{"compound": "cubic CaMgIr4", "space_group": "No. 216", "method": "DFT-r2SCAN", "saturation magnetization [T]": 0.10, "degree of spin polarisation at the Fermi energy [%]": -3}
{"compound": "tetragonal TiFeCo2", "space_group": "No. 123", "method": "DFT-r2SCAN", "saturation magnetization [T]": 1.34, "degree of spin polarisation at the Fermi energy [%]": 38}
{"compound": "orthorhombic VNi3Pd2", "space_group": "No. 65", "method": "DFT-r2SCAN", "saturation magnetization [T]": 0.005, "degree of spin polarisation at the Fermi energy [%]": 25}
{"compound": "rhombohedral NiCr3S6", "space_group": "No. 148", "method": "DFT-r2SCAN", "saturation magnetization [T]": 0.44, "degree of spin polarisation at the Fermi energy [%]": 38}